DFT results

- BaPtSn3 (No. 107): DFT-r2SCAN density ρ 8.42 g/cc, energy relative to competing phases -74 meV/atom, cohesive energy (E_coh) 4.23 eV/atom, Fermi-level density of states 0.34 per eV per atom
- cubic CaAuBi: r2SCAN+rVV10 total magnetic moment per atom 0.00 μB per atom
- LiIrO3 (No. 161): DFT-PBEsol density ρ 8.57 g/cc, Fermi-level density of states 0.58 per eV per atom
- YCBr (No. 12): r2SCAN+rVV10 average volume per atom 21.4 Å³/atom
- NaLaSe2 (No. 166), element: Na: r2SCAN, harmonic one-dimensional root-mean-square displacement of sodium at 298 K from r2SCAN 0.155 angstrom
- NaSrP (No. 129): DFT-HSE06 computed minimum direct energy gap 1.95 eV
- K2NiSe2 (No. 71): r2SCAN+rVV10 density ρ 3.91 g/cc, energy relative to competing phases -10 meV/atom, cohesive energy (E_coh) 3.40 eV/atom
- Li3(NH2)2Br (Immm): HSE06+D3 computed minimum direct energy gap 4.74 eV, density ρ 2.09 g/cc
- β-LiAlSiO4 (No. 181): r2SCAN+rVV10 enthalpy of formation -3.04 eV/atom [observed: LiAlSiO4 (phase not stated): formation enthalpy -2124.2 kJ/mol (298 K)]
- LuAgSe2 (P-3m1): r2SCAN+rVV10 average volume per atom 23.0 Å³/atom
- KCu3Se3 (Pm-3n): DFT-r2SCAN total magnetic moment per atom 0.00 μB per atom
- W3O6(BO3)2 (No. 157): at 0 K, r2SCAN max. clamped EO coefficient r_ij 18.88 pm/V, max. n³r^S 126.4 pm/V, best-direction ratio of clamped n³r to the dielectric constant along the field 16.20 pm/V
- YSiTe3 (No. 148), temperature: 300: r2SCAN+rVV10 vdW-corrected r2SCAN phonon thermal conductivity κ_ph in the direction of best heat conduction at room temperature 4.5 W m-1 K-1, smallest principal value of the lattice thermal conductivity tensor at room temperature from the Boltzmann transport equation with r²SCAN 1.05 W m-1 K-1, κ_L,max/κ_L,min (r2SCAN+vdW, 300 K) 4.3, isotropic average of the lattice thermal conductivity tensor at room temperature without isotopic disorder (phonon Boltzmann equation, r2SCAN meta-GGA) 3.41 W m-1 K-1, r2SCAN+vdW average phonon linewidth-to-frequency ratio at room temperature 0.9 %, off-diagonal share of the lattice thermal conductivity at room temperature from r2SCAN Boltzmann transport 2 %
- Li2PbS2 (P-3m1): r2SCAN+rVV10 hole effective mass in the heaviest direction 0.81 mₑ, energy separation to the next band at the valence band maximum 1.15 eV, minimum energy separation to the next conduction band for states near the CBM 1.68 eV, smallest separation ΔE_min to the next band for near-edge hole states 1.06 eV
- TlIF4 (C2/m): DFT-HSE06 computed minimum direct energy gap 4.17 eV, density ρ 4.84 g/cc, energy relative to competing phases 23 meV/atom
- LiTaWO6 (No. 102): r2SCAN, of the electrons alone, at long wavelengths RI 2.343, double refraction 0.032
- KZnAs (No. 194): DFT-r2SCAN optical dielectric constant 8.36, lowest optical phonon frequency 48 1/cm, max. Gamma-point phonon frequency (incl. LO/TO splitting) 268 1/cm, ν(K) for oscillation in unison with its own images 111 1/cm
- NaGe3TaO9 (No. 188): r2SCAN+rVV10 density ρ 4.59 g/cc, cohesive energy (E_coh) 5.55 eV/atom
- RbMoO3F (Cm): DFT-r2SCAN density ρ 4.24 g/cc, energy relative to competing phases 3 meV/atom, cohesive energy (E_coh) 5.06 eV/atom
- Na3ReO2N2 (No. 42): r2SCAN+rVV10 total magnetic moment per atom 0.00 μB per atom
- Ba2NiCu (P63/mmc): DFT-r2SCAN density ρ 4.80 g/cc, energy relative to competing phases 31 meV/atom, cohesive energy (E_coh) 3.15 eV/atom, Fermi-level density of states 1.19 per eV per atom
- NaSbO2 (No. 15): r2SCAN+rVV10 computed Kane energy at the minimum direct band gap 0.00 eV
- AgAlTe2 (Pmc21): r2SCAN with spin-orbit coupling spin splitting at the top of the valence band with the r2SCAN meta-GGA 2 meV, Rashba parameter at the VBM (r2SCAN) 0.20 eV Å, fraction of the valence-band-edge spin texture along a single axis (r2SCAN) 97 %, r²SCAN-calculated overall uniaxial share of spin polarisation at the valence band edge 96 %, CBM spin splitting (r2SCAN) 0.000 meV
- RbSm2CuS4 (No. 63): DFT-r2SCAN density ρ 4.89 g/cc, energy relative to competing phases -29 meV/atom
- TaSbO4 (No. 15): DFT-HSE06 computed electronic band gap 3.73 eV [observed: TaSbO4 (phase not stated): band gap 3.7 eV (powder)]
- CuSnNbS5 (No. 11): r2SCAN+rVV10 energy separation to the next band at the valence band maximum 0.14 eV, minimum energy separation to the next conduction band for states near the CBM 0.06 eV, smallest separation ΔE_min to the next band for near-edge hole states 0.01 eV, m_h* (lightest in-plane direction) 0.56 mₑ, ratio of largest to smallest in-plane hole effective mass 8.6
- PbHgMo2S4 (No. 156): DFT-r2SCAN computed electronic band gap 0.00 eV
- AcPdSi3 (No. 107): DFT-r2SCAN total magnetic moment per atom 0.00 μB per atom
- Na2CoS2 (No. 72): DFT-r2SCAN computed electronic band gap 1.35 eV
- Ga4As3SCl (Pmn21), temperature: 300, bands: hse06, carriers: electrons, doping: 19: AMSET (r2SCAN's bands fitted to HSE06's, with spin-orbit coupling) n-type Seebeck coefficient S (10¹⁹ cm⁻³, 300 K, AMSET) -112 μV K⁻¹
- Sc2(CN2)3 (No. 12): r2SCAN+rVV10 (remark: without LO-TO splitting) maximum zone-center phonon frequency (no LO-TO splitting) 2087 1/cm
- Tl2SnF6 (No. 164): DFT-r2SCAN average volume per atom 16.9 Å³/atom